{"compound": "ZrTiNbN3", "space_group": "I4mm, #107", "system": "neutral N monovacancy (next to 1 Nb, 4 Ti and 1 Zr), biaxial ε_∥ = -1% on (001), 30 atoms/cell", "method": "GGA-PBE", "density of states within about 0.4 eV of the Fermi level [states/eV per atom]": 0.391}
{"compound": "Ga3N2P", "space_group": "P3m1, #156", "method": "LAK", "density of states within about 0.4 eV of the Fermi level [states/eV per atom]": 0.034}
{"compound": "Ba2Pd4BiAs3", "space_group": "I4mm, #107", "method": "rVV10", "density of states within about 0.4 eV of the Fermi level [states/eV per atom]": 0.584}
{"compound": "NbW2MoSe8", "space_group": "Pmm2", "system": "neutral Nb interstitial, 24-atom cell", "method": "PBE+D3(BJ)", "remark": "doubtful", "density of states within about 0.4 eV of the Fermi level [states/eV per atom]": 0.426}
{"compound": "SnMoSe4", "space_group": "P-6m2", "system": "Bi substituting for Sn, 1 in 4", "method": "r²SCAN", "density of states within about 0.4 eV of the Fermi level [states/eV per atom]": 0.325}
{"compound": "ZrCuSi2", "space_group": "P4/nmm, #129", "method": "r²SCAN", "density of states within about 0.4 eV of the Fermi level [states/eV per atom]": 0.371}
{"compound": "WCu", "space_group": "P4/mmm, #123", "system": "-3% biaxial strain in the (001) plane", "method": "optB88-vdW", "density of states within about 0.4 eV of the Fermi level [states/eV per atom]": 0.592}
{"compound": "Ir2PtPdSi4", "space_group": "Pm", "method": "GGA-PBE", "density of states within about 0.4 eV of the Fermi level [states/eV per atom]": 0.168}
{"compound": "La2PtZnGe2", "space_group": "P-6m2", "method": "AM05", "density of states within about 0.4 eV of the Fermi level [states/eV per atom]": 0.625}
{"compound": "Zr4CN3", "space_group": "Pm-3m, #221", "system": "neutral C monovacancy, 32-atom simulation cell", "method": "GGA-PBEsol", "density of states within about 0.4 eV of the Fermi level [states/eV per atom]": 0.330}
{"compound": "Ta3VNb2N6", "space_group": "P31m", "method": "GGA-PBEsol", "density of states within about 0.4 eV of the Fermi level [states/eV per atom]": 0.159, "energy of mixing from Ta2NbN3 and V2NbN3 in the P-62m structure [meV/atom]": 1.212}
{"compound": "YCI", "space_group": "C2/m, #12", "system": "Sc substitutional on Y, 12.5% Sc substitution", "method": "DFT-LDA", "density of states within about 0.4 eV of the Fermi level [states/eV per atom]": 0.266}
{"compound": "Hf2Ti2C3N", "space_group": "R3m, #160", "method": "LAK", "density of states within about 0.4 eV of the Fermi level [states/eV per atom]": 0.168}
{"compound": "ZrTe2", "system": "two-dimensional structure", "method": "GGA-PBEsol", "density of states within about 0.4 eV of the Fermi level [states/eV per atom]": 0.316}
{"compound": "MnB2", "space_group": "P6/mmm", "system": "Co substituting for Mn, 1 in 8", "method": "GGA-PBEsol", "density of states within about 0.4 eV of the Fermi level [states/eV per atom]": 0.360, "spin polarisation near the Fermi level [%]": 20.90, "net spin moment of the cell [μB]": 1.998, "largest spin moment on one atom [μB]": 2.142}
{"compound": "Si3C2Ge", "space_group": "Pmm2, #25", "system": "neutral C monovacancy (site 2 of 3), 24-atom simulation cell", "method": "DFT-LDA", "density of states within about 0.4 eV of the Fermi level [states/eV per atom]": 0.196}
{"compound": "CoNi3Si8", "space_group": "Cmmm, #65", "system": "Fe substitutional on Ni (site 1 of 2), 1/6 substitution", "method": "GGA-PBEsol", "density of states within about 0.4 eV of the Fermi level [states/eV per atom]": 0.203}
{"compound": "HfTa5N6", "space_group": "C2/m, #12", "method": "r²SCAN", "density of states within about 0.4 eV of the Fermi level [states/eV per atom]": 0.315}
{"compound": "WNbS3Te", "space_group": "P3m1", "method": "PBE+D3(BJ)", "remark": "doubtful", "density of states within about 0.4 eV of the Fermi level [states/eV per atom]": 0.481}
{"compound": "W2V2S7Te", "space_group": "P3m1, #156", "method": "r²SCAN", "density of states within about 0.4 eV of the Fermi level [states/eV per atom]": 0.257, "spin polarisation near the Fermi level [%]": -33.87, "largest spin moment on one atom [μB]": 0.925}
{"compound": "Na6GeSe", "space_group": "P-6m2, #187", "system": "neutral Na monovacancy (11-fold site), 24-atom simulation cell", "method": "GGA-PBEsol", "density of states within about 0.4 eV of the Fermi level [states/eV per atom]": 0.249}
{"compound": "Hf3ZrC2N2", "space_group": "Pmm2", "method": "vdW-DF-cx", "density of states within about 0.4 eV of the Fermi level [states/eV per atom]": 0.206}
{"compound": "Hf3ZrN4", "space_group": "Pmmm, #47", "system": "C substitutional on N (site 1 of 3), 12.5% C substitution", "method": "optB88-vdW", "density of states within about 0.4 eV of the Fermi level [states/eV per atom]": 0.292}
{"compound": "1T-TaSe2", "system": "P substitutional on Se, 5.56% P doping, -2.25% biaxial strain in the (0001) plane", "method": "rev-vdW-DF2", "remark": "doubtful: the cells may differ in a second way, such as a distortion that only some of them made, so their differences needn't come from the stated change", "density of states within about 0.4 eV of the Fermi level [states/eV per atom]": 0.380}